Calculated properties

r2SCAN+rVV10 predicts that the etch step (*O)(*Si)(*SiCl)SiCl + Cl2(g) → (*Si)(*SiCl)SiCl2 + *OCl (Cl2 breaking the Si-O back bond; O inserted in one of its back bonds) on chlorine-passivated Si(100)-2×1 surface with one chlorine atom on each dimer atom (supercell cross-section 1.18 nm²) has a length of the new Si-Cl bond in the product of 2.08 Å and a length of the new O-Cl bond in the product of 1.75 Å. r2SCAN+rVV10 gives the etch step (*O)3SiCl + Cl2(g) → (*O)2SiCl2 + *OCl (Cl2 breaking the Si-O back bond) on noncrystalline SiO2 surface with 4.1 OH per 100 Å² (at the silicon atom originally bound to oxygen at 1.61, 1.63 and 1.64 Å and to chlorine at 2.01 Å, with the 1.64 Å bond being cleaved, 1.45 nm² slab model) (remark: one patch of a glass that a learned potential made; one site of one small amorphous model; the surface is metastable, as it has a lower form) a length of the new Si-Cl bond in the product of 2.02 Å and a length of the new O-Cl bond in the product of 1.69 Å.